Computed values

The H–vacancy complex (Hᵢ–V_Ga) in zinc-blende GaP (most stable configuration of each charge state) was studied in HSE06 hybrid DFT (remark: not checked against measurements), where its (-/2-) level relative to the valence band maximum equals 0.79 eV, its pressure coefficient of ε(-1/-2) − E_V equals -15 meV/GPa and its d[E_C − ε(-1/-2)]/dP equals -5 meV/GPa.

B on Si's site next to C on O's site in alpha-quartz SiO2 (P3221) (charge -1, spin 1, about C1 symmetry, nucleus: C with 1 B at 1.59 Å and 1 Si at 1.78 Å, part of the defect and with the most spin) was studied in r2SCAN on HSE06 geometries, where its site spin magnetisation (Voronoi-cell integration) equals 1.667 electrons.

the decomposition of adsorbed cyclo[CH(SiI₃)CHCHCHCH] to adsorbed cyclo[CH(SiI₂)CHCHCHCH] and adsorbed I on Si-terminated tetragonal MoSi₂(112) was studied in harmonic transition-state theory on optB88-vdW//rev-vdW-DF2 (remark: the same calculation in rev-vdW-DF2 missed its lab check on barriers; the barrier may be too low, as DFT didn't follow the whole path), where its log10(k_f/s⁻¹) at 200 °C equals 8.8, its log10(k_f/s⁻¹) at 300 °C equals 9.5, its log10(k_f/s⁻¹) at 400 °C equals 10.1 and its log₁₀ of the surface reaction probability per collision from the gas phase at 300 °C equals 0.0.

A surface Cu atom (bonded to 9 Cu, and to I of the adsorbate; level with the adsorbate-free surface's top heavy atom; one of 11 alike) beside reacted GeI4 (split into GeI (on Cu) and 3 × I (on Cu)) on clean Cu(111) surface (at a coverage of 1.14/nm²) was studied in r2SCAN ΔSCF on r2SCAN+rVV10 geometries (remark: its lab check passed, but had no case like this; other products may be lower), where its binding energy of the Cu 2p3/2 photoemission line (zero at the Fermi level, calibrated using one measured line) equals 932.72 eV, its Cu 2p3/2 CLS relative to the substrate component equals -0.08 eV, its initial-state term of ΔE_B(Cu 2p3/2) relative to the substrate line equals -0.26 eV and its Cu 2p3/2 XPS shift due to final-state effects, measured from the substrate's own peak equals 0.18 eV.

Within r2SCAN+rVV10, the reaction SiHCl3(g) → SiHCl2* + Cl* (dissociative adsorption; SiHCl2 goes to the Ge atom and Cl to the Si atom) at the two atoms of one dimer (bare Si and bare Ge) on H-terminated Si₀.₅Ge₀.₅(001)-(2×1) apart from the reaction site, pseudomorphically strained to Si (−2.0%) (A = 2.36 nm² per surface cell) (remark: one random arrangement of the alloy) is found to have a TS distance between the Si and Ge atoms that become bonded of 2.97 angstrom, a TS distance between the Cl and Si atoms that become bonded of 2.37 angstrom, a transition-state interatomic distance of the Si–Cl bond broken in the reaction of 2.19 angstrom and a minimum possible magnitude of the imaginary frequency at the saddle point of 86 cm^-1.

Within DFT-LDA, polar o-phase (Pca21) Hf₀.₇₅Zr₀.₂₅O₂ containing uncompensated O vacancies at a site concentration of 4.69% (zero external stress, single Hf₂₄Zr₈O₆₁ SQS cell, concerted ferroelectric switching via tetragonal geometry) (remark: not checked against measurements) is found to have a polarisation switching barrier of 62.3 meV per formula unit, an energy of the switched state referenced to the as-built state, dopants staying on the same sites of 4.5 meV per formula unit and a ferroelectric polarization P_s along c, half of the total reversal 2P_s of 58.5 μC/cm2.

Within DD-RSH-CAM, interstitial B in monoclinic HfO2 (P21/c) is found to have a shortest B–O separation, defect charge +3 of 1.43 angstrom, a shortest B–O separation, defect charge +1 of 1.40 angstrom and a shortest B–O separation, defect charge -1 of 1.41 angstrom.

a two-atom system of uncharged Br and Te in free space (most stable electronic state found, E = 0 for the dissociated atoms) was studied in scalar-relativistic PBE0 (remark: not checked against measurements), where its energy relative to the separated atoms at R = 1.3 Å equals 65.75 eV, its energy relative to the separated atoms at R = 1.4 Å equals 43.85 eV, its energy relative to the separated atoms at R = 1.5 Å equals 28.62 eV, its energy relative to the separated atoms at R = 1.6 Å equals 18.06 eV, its energy relative to the separated atoms at R = 1.8 Å equals 5.847 eV and its energy relative to the separated atoms at R = 2 Å equals 0.365 eV.

Within B2GP-PLYP-D3(BJ)//ωB97X-D3(BJ), the electron-attachment-induced fragmentation of vapor-phase BCl(NH₂)₂ into B(NH₂)₂⁻ and neutral Cl (remark: not checked against measurements) is found to have a thermodynamic threshold energy at 0 K of 5.26 eV.

The H–vacancy complex (Hᵢ–V_O) in Si₂N₂O (Cmc2₁) (charge -2, spin 1/2, about C1 symmetry, nucleus: Si with 1 O at 1.65 Å and 3 N at 1.69 to 1.76 Å, 3.4 Å from the atom with the most spin) was studied in HSE06 hybrid DFT, where its site spin magnetisation (Voronoi-cell integration) equals 0.007 electrons, its site-projected net spin of s character (PAW sphere) equals 0.004 electrons and its atomic p spin population ρ_p (PAW sphere) equals 0.003 electrons.

Within r2SCAN meta-GGA, Ta-Si divacancy in TaSi2 (P6222) (remark: this method missed its lab check on diffusion in compounds; a lower path may exist) is found to have an E_m in the basal plane of 2.99 eV, a basal-plane diffusion activation energy Q, E_f + E_m, stoichiometric composition at 300 °C of 6.92 eV, an E_m along c of 2.99 eV and a c-axis diffusion activation energy Q, E_f + E_m, stoichiometric composition at 300 °C of 6.92 eV.

Within DFT (PBEsol), one adsorbed F atom on the bare (10-10) surface of AlN (remark: the same calculation in r2SCAN+rVV10 missed its lab check on barriers; the saddle is unconfirmed) is found to have a minimum activation energy for surface diffusion by hopping of 0.359 eV.

the gas-phase dissociative electron attachment e⁻ + InHEt → InH + C2H5⁻ was studied in r2SCAN-D4//ωB97X-D3(BJ) (remark: not checked against measurements), where its thermodynamic threshold energy at 0 K equals 1.32 eV.

Within B2GP-PLYP-D3(BJ)//ωB97X-D3(BJ), the gas-phase dissociative ionization e⁻ + PhNO2 → C6H4NO2⁺ (SMILES O=[N+]([O-])c1[c]cccc1) (rearranged) + H + 2 e⁻ (parent molecule: nitrobenzene) (remark: this method's mean absolute error is over its lab check's limit) is found to have a thermodynamic threshold energy at 0 K of 12.49 eV.

Within r2SCAN meta-GGA, P substituting for Ti at the (113) twin boundary in C54 TiSi2 (1.4 solute atoms per nm², with a the shortest axis and c the longest) (remark: not checked against measurements) is found to have a segregation energy relative to the equivalent site in bulk TiSi₂ (negative if bound), most stable site of -2.46 eV.

Within r2SCAN on r2SCAN+rVV10 geometries, reacted Si(nPr)Cl3 (split into C3H7Si (on W) and 3 × Cl (on W)) on clean W(110) surface (at a coverage of 0.88/nm²) (remark: other products may be lower) is found to have a work function after adsorption of 4.19 eV.

gaseous CoCl2(AsH3)⁻ (triplet, anion of: (arsine)dichlorocobalt) was studied in ωB97X-D3(BJ), where its vibrational zero-point energy equals 0.700 eV, its lowest harmonic wavenumber ν̃_min equals 18 cm^-1 and its highest ν_harm equals 2239 cm^-1.

Within PBEsol (partly with r2SCAN force constants) + T-matrix and Boltzmann transport, C on B's site in zinc-blende BP (F-43m) (neutral, 1 unpaired electron, 1e20 defects/cm³) (remark: the same calculation in r2SCAN missed its lab check; leaves out scattering by the defect's spin or reorientation; from a small supercell, whose images affect the defect strongly; sensitive to a small gap between the defect's levels) is found to have an average phonon-defect scattering rate at 1.5 THz due to the mass difference only of 5.7e-05 ns⁻¹, an average phonon-defect scattering rate at 2 THz due to the mass difference only of 0.00018 ns⁻¹, an average phonon-defect scattering rate at 3 THz due to the mass difference only of 0.00098 ns⁻¹, an average phonon-defect scattering rate at 4 THz due to the mass difference only of 0.0034 ns⁻¹, an average phonon-defect scattering rate at 6 THz due to the mass difference only of 0.029 ns⁻¹ and an average phonon-defect scattering rate at 8 THz due to the mass difference only of 0.10 ns⁻¹.

the splitting of the silicon–nitrogen bond of Si(OH)₂-NH in the Si(OH)₂NH(SiH₂NH) ring, a molecular model of silicon nitride, on reaction with H₃PO₄ in water (with 3 extra explicit water molecules and 1 M etchant, via an associative route) was studied in LC-ωPBE-D3(BJ)/SMD//B3LYP-D4 (remark: this method missed its lab check; the change with temperature is unreliable; rough, as its top isn't a saddle; ωB97M-V's Si-N barriers are far below those from measured etch rates), where its lg(k/s⁻¹) per bond from Eyring theory at 80 °C and c(etchant) = 1 mol/L equals 9.9 and its lg(k/s⁻¹) per bond from Eyring theory at 160 °C and c(etchant) = 1 mol/L equals 8.5.

Within rev-vdW-DF2, Mg in place of one Rh atom 0.2 Å below the Al/Rh-terminated RhAl(110) surface (Mg relaxes off the site) is found to have a perpendicular height of magnesium measured from the outermost atoms of the clean surface of 0.77 angstrom, an off-site relaxation distance of magnesium of 0.96 angstrom, a distance between Mg and the closest Al atom of 2.82 angstrom, a distance between Mg and the closest Rh atom of 3.00 angstrom, a q_Bader(Mg) of 1.25 e and a largest atomic displacement in the host lattice of 0.16 angstrom.

An O atom (neighbours Ga at 1.82 Å (which has 4 O), Zn at 1.92 Å (4 O), In at 2.15 Å (4 O); 2.68 Å from the defect) at an O vacancy (charge +2; the missing O was bonded to 2 Ga and 1 Zn; nearest metals Zn at 2.6 Å, Ga at 3.0 Å, Zn at 3.1 Å, Ga at 3.1 Å and In at 3.1 Å) in amorphous In-Ga-Zn oxide (In:Ga:Zn = 1:1:4) (1 eV broadening, energy scale calibrated to ZnO's measured peak) was studied in r2SCAN with half a core hole (remark: such values missed their lab check; a learned potential made the glass; includes a lasting rearrangement of the glass), where its O K-edge absorption onset at a cross section of 0.25 Mb equals 531.96 eV, its O K-edge XAS centroid (528–548 eV) equals 538.92 eV, its O K-edge NEXAFS peak position (1st of 3) equals 535.7 eV, its energy of the 2nd of 3 peaks in the O K-edge XANES equals 537.7 eV and its position of the 3rd of 3 oxygen K-edge X-ray absorption peaks equals 546.2 eV.

gaseous AsBr3⁻ (doublet, anion of: arsenic tribromide) was studied in ωB97X-D3(BJ), where its vibrational zero-point energy equals 0.049 eV.

Ti(CH₃)Cl₂(ads) + AlH₃Cl(ads) → TiH(CH₃)Cl₂(ads) + AlH₂Cl(ads) on Al-terminated γ-TiAl(110) was studied in optB88-vdW//rev-vdW-DF2 (remark: this method puts whole depositions too far uphill; a bond is so stretched that an adsorbate may be little more than its pieces), where its reaction energy with each species adsorbed separately equals -0.28 eV.

Within LAK, gamma-TiH (P4₂/mmc) (r2SCAN lattice parameters and atomic positions) (remark: the lattice has imaginary phonons at 295 K in one or more functionals) is found to have a ρ₀λ product along a (constant mean free path approximation) of 25.8 ×10⁻¹⁶ Ω m², a ρ₀λ product along c (constant mean free path approximation) of 8.52 ×10⁻¹⁶ Ω m² and a ρλ (constant λ, from direction-averaged σ) of 15.4 ×10⁻¹⁶ Ω m².

An O atom (bonded to 1 Ga and 2 Zn; 2.91 Å from the defect) at an O vacancy holding two H (charge 0; as two H on metals; the missing O was bonded to 2 In and 1 Zn; nearest metals In at 2.0 Å, Zn at 2.1 Å, In at 2.1 Å, Zn at 3.6 Å and Zn at 3.6 Å) in a-InGaZnO₄ at a low density of 5.53 g/cm³ was studied in r2SCAN meta-GGA (remark: not checked against measurements; a learned potential made the glass; with the core hole its sign may differ), where its initial-state O 1s binding energy relative to the average for oxygen in the defect-free film equals -0.03 eV and its initial-state O 1s core-level binding energy shift relative to the same atom in the defect-free structure equals 0.00 eV.

Within DFT (PBEsol), randomly placed interstitial B atoms in Mo (Im-3m) (12.0 defects per 100 lattice sites) is found to have a ρ_calc of 9.89 g cm⁻³ and a ΔV/V_0 vs. the defect-free crystal with equal site count (uncertainty ≥ 0.5 percentage points) of 7.3 %.

the gas-phase reaction Hf(CH3O)3Cp + HOSiH2OSiH2OH → Hf(OSiH2OSiH2OH)(CH3O)2Cp + CH3OH (path: direct proton transfer from the second OH; second reactant: a molecular model of a pair of neighbouring silanols; surface modeled: silica) was studied in ωB97X-D3(BJ), where its entropy of activation at 298 K with respect to the free reactants (singlet channel, 1 bar standard state) equals -262.5 J/(mol K) and its ΔZPE‡ (singlet, relative to separated reactants) equals 5.6 kJ mol⁻¹.

the gas-phase reaction Si(nPr)(OMe)3 → Si(OMe)3 + nPr was studied in CCSD(T)//PBE0-D3(BJ), where its bond dissociation enthalpy (BDE) at 298 K equals 392.6 kJ mol⁻¹.

Within r2SCAN+rVV10, a free-standing rutile (P42/mnm) GeO₂(101) slab with 6 cation layers (ε_∥ = -2% (biaxial), no surface passivation) (remark: not checked against measurements) is found to have an eff. coordination no., cation layer 1 from the surface, avg. of both faces of 4.7, an eff. coordination no., cation layer 2 from the surface, avg. of both faces of 5.9 and an eff. coordination no., cation layer 3 from the surface, avg. of both faces of 6.0.

decomposition of adsorbed Rh(CH₃)(PF₃)₂ to adsorbed Rh(PF₃)₂ and adsorbed CH₃ on the Rh(111) surface was studied in RPBE//rev-vdW-DF2 (remark: DFT didn't follow the whole path), where its forward activation barrier from the adsorbed reactant equals 0.33 eV.

Within one-shot HSE06 on r2SCAN+rVV10 orbitals and geometries, a substrate-free ZrO₂ film with a thickness of 10 cation layers, cut parallel to the (011) plane of the polar Pca21 crystal (c as the polar axis, unpassivated, surface polarity assigned as cleaved) (remark: not checked against measurements; the film left that phase as it relaxed, and what it became depends on the search) is found to have a surface excess energy per unit area relative to the parent crystal, averaged over both sides of 1.205 J/m^2 and a ΔE vs. bulk monoclinic (P21/c) of 346.8 meV per cation.

Within HISS, amorphous indium zinc oxide (In:Zn = 1:1) with self-trapped holes forming a peroxide defect of charge +2 (on atoms within a few Å of an O site at the top of the valence band, originally bonded to Zn at 2.00 Å, In at 2.09 Å, Zn at 2.09 Å, In at 2.17 Å, Fermi level at the conduction band minimum, against the perfect film) (remark: a learned potential made the glass; not checked against measurements, and a related check on crystals missed; one site in one model) is found to have a formation energy of the defect in the +2 charge state of 2.59 eV.